Simulation summary

Within SevenNet-l3i5 (machine-learned potential), Zn2AlBiO6 in R3, #146 is found to have an average volume per atom of 11 Å^3/atom.